{"formula": "Nb14RhIr", "sg": "No. 65", "xc": "r²SCAN", "absorption of a small sphere in water (400 to 700 nm) [μm²/μm³]": 12, "absorption of a small sphere in water (700 to 1350 nm) [μm²/μm³]": 3.0}
{"formula": "Pt9In2Ga", "sg": "No. 123", "xc": "r²SCAN", "mean interband ε2 from 800 to 2500 nm": 26}
{"formula": "MnTi2S6", "sg": "No. 12", "xc": "r2SCAN+rVV10", "mean spins with what they induce (Mn) [μB]": 3}
{"formula": "Ti4Mo3Pt", "sg": "No. 47", "xc": "r²SCAN", "reflectance (450 nm) [%]": 52, "reflectance (550 nm) [%]": 56, "reflectance (633 nm) [%]": 59, "reflectance (650 nm) [%]": 60}
{"formula": "Sr2Mn3(HPO4)2(PO4)2", "sg": "P21/c", "xc": "r2SCAN+U", "hole mass (along c) [m_e]": 36}
{"formula": "Rb3Tl2PaSe6", "sg": "No. 12", "xc": "r2SCAN+rVV10", "states at Fermi level with spin-orbit coupling [per eV per atom]": 0.26}
{"formula": "GaZrBr7", "sg": "No. 7", "xc": "r2SCAN+rVV10", "distance to the next valence band [eV]": 0.00}
{"formula": "Y3PdGe2", "sg": "No. 62", "xc": "r²SCAN", "volume [Å³/atom]": 23.4}